Q: What does DD-RSH-CAM give for rhombohedral ordered Cd0.75Zn0.25S0.5Te0.5 (R3m, #160)?
A: The calculated energy gap is 1.25 eV.

Q: What does DFT (LDA) give for tetragonal CaNiSn (P4/nmm, #129)?
A: The cell volume per atom is 21.0 Å3/atom.

Q: What does HISS+SOC give for trigonal Ge2Bi2Te5?
A: The calculated energy gap is 0.20 eV.

Q: What does DFT (r2SCAN) give for Sr2Zn4InGaGe2 (Amm2)?
A: The lowest optical-branch frequency at the BZ center (negative for an imaginary mode) is 58.92 cm⁻¹.

Task: estimate the DFT (r2SCAN) result for orthorhombic WMoCSi (Pmm2, #25).
Answer: cell volume per atom 12.9 Å3/atom

Task: estimate the DFT (r2SCAN) result for monoclinic LuWO4 (P2/c, #13) (+2.4% biaxial strain in the (010) plane).
Answer: mean density of states in a window of roughly ±0.4 eV centred on EF 0.436 states/eV per atom, total energy per atom referenced to zero strain 12.06 meV atom⁻¹ and mean in-plane stress σ∥ (positive = tensile) 6.704 GPa

Task: estimate the hybrid DFT (HSE06) result for hexagonal CaPtAs (P-6m2, #187).
Answer: mean density of states in a window of roughly ±0.2 eV centred on EF 0.357 states/eV per atom

Q: What does CHGNet 0.3.0 (machine-learned potential) give for tetragonal Ba2Sc2O5 (P4/mmm, #123) (at 9 GPa) (remark: without LO-TO splitting)?
A: The highest phonon wavenumber at q = 0 (without LO–TO splitting) is 693 cm⁻¹.

Q: What does DFT (r2SCAN) give for monoclinic CdSiGeO5 (C2/c, #15)?
A: The lattice parameter a is 6.428 Å, the unit-cell edge length b is 8.526 Å, the unit cell dimension c is 6.730 Å, the theoretical density is 5.762 g/cm^3, the mean NN distance is 1.811 Å and the conventional unit-cell parameter β is 113.6 degrees.

Task: estimate the vdW-DF2 result for tetragonal Y3Rh2Ag (P4/mmm, #123) (on the lattice of Sc3Rh2Ag).
Answer: mean density of states in a window of roughly ±0.2 eV centred on EF 0.576 states/eV per atom

Task: estimate the DFT-PBEsol result for monoclinic La2CrMoO8 (C2, #5).
Answer: cell volume per atom 13.3 Å3/atom

Task: estimate the DFT (LDA) result for tetragonal Ni2CuIn (P4/mmm, #123).
Answer: lowest optical-branch frequency at the BZ center (negative for an imaginary mode) 129.7 cm⁻¹